Simulation summary

| crystal | case | method | remark | harmonic frequency [1/cm] |
|---|---|---|---|---|
| α-cristobalite SiO$_{2}$(101) slab bearing 4.9 single silanols (≡Si-OH) per square nanometer of surface | band of the skeletal bend at N bonded to two C, Hf and Zn (mixed with the skeletal bend at Hf bonded to three N and O; Zn-N stretch of N bonded to two C, Hf and Zn; one mode per cell) at the reacting site after the step Zn-O-H* + Hf(NMe2)4 → Zn-O-Hf(NMe2)3* + HNMe2 (earlier: ZnMe2 binds at O-H and loses Me as CH4, then H2O replaces the grafted group's Me with OH, releasing CH4), 1.6 nm² per periodic cell | rev-vdW-DF2 | such values missed their lab check in r2SCAN+rVV10; the product may have lower forms | 370 |